{"formula": "gas-phase ion-pair formation e⁻ + HfCp2 → HfCp⁺ + Cp⁻ + e⁻", "xc": "B2GP-PLYP-D3(BJ)//ωB97X-D3(BJ)", "remark": "not checked against measurements; a ground state's spin is unsure", "thermochemical threshold energy at 0 K [eV]": 8.87}